| compound | space group | system | method | result | observed |
|---|---|---|---|---|---|
| α-zinc diphosphide | - | - | r²SCAN | mass density 3.59 g/cm³; energy above the convex hull of competing phases -122 meV/atom; atomization energy per atom 3.08 eV/atom | density 3.51 g/cm³ (tetragonal) |
| ScSbTe3 | Pnma | - | HSE06+D3 | calculated minimum vertical gap between the valence and conduction bands 1.13 eV; calculated fundamental gap including spin–orbit effects 0.89 eV; mass density 6.08 g/cm³; energy above the convex hull of competing phases 29 meV/atom | - |
| Pt7MgLu6 | R-3 | (3-2-12)-oriented surface | r²SCAN | vacuum work function 3.6 eV | - |
| tantalum pentoxide | P6/mmm | - | r²SCAN | enthalpy of formation -3.0 eV/atom | Ta2O5 (phase not stated): formation enthalpy -489 kcal/mol (298 K) |